single Nb adatom on suspended graphene with a 555-777 divacancy (3 pentagons, 3 heptagons) / HSE06+rVV10 on r2SCAN+rVV10 geometries (remark: not checked against measurements) / barrier to pass through the sheet from where it lands: 3.62 eV
one rhenium atom on an unsupported 1H-MoSe2 monolayer with a pair of selenium vacancies stacked directly above one another in the two faces / RPBE on r2SCAN+rVV10 geometries (remark: not checked against measurements; leaving the opening costs more) / barrier to pass through the sheet from where it lands: 1.34 eV / barrier to pass through the sheet from its deepest site: 1.39 eV
one Sr atom on free-standing monolayer GaSe with one Se vacancy in the upper face / r2SCAN+rVV10 (remark: not checked against measurements; from below, a trap on the path costs more to leave) / barrier to pass through the sheet from where it lands (from above): 1.65 eV / barrier to pass through the sheet from where it lands (from below): 1.35 eV
lone Cd atom on a substrate-free pristine 1T-HfS2 single layer / r2SCAN+rVV10 (remark: not checked against measurements; may not be converged) / barrier to pass through the sheet from where it lands: 4.90 eV
single Cl atom on free-standing monolayer h-BN with a four-atom hole (one N and its three neighbours) whose 6 edge atoms are each terminated by one H / rev-vdW-DF2 on r2SCAN+rVV10 geometries (remark: r2SCAN+rVV10 missed the one such barrier measured; the atom probably desorbs more easily than it passes; partly strain, at r2SCAN+rVV10's lattice constant) / barrier to pass through the sheet from where it lands: 1.16 eV
one Cs atom on free-standing monolayer 1H-MoSe2 with O in place of one Se of the upper face / r2SCAN+rVV10 (remark: not checked against measurements) / barrier to pass through the sheet from where it lands (from above): 10.26 eV / barrier to pass through the sheet from where it lands (from below): 9.63 eV
one C atom on free-standing pristine monolayer h-BN / r2SCAN+rVV10 (remark: r2SCAN+rVV10 missed the one such barrier measured; bonds of the sheet break open; a trap on the path costs more to leave; the atom probably desorbs more easily than it passes; assumes that the spin changes freely) / barrier to pass through the sheet from where it lands: 1.95 eV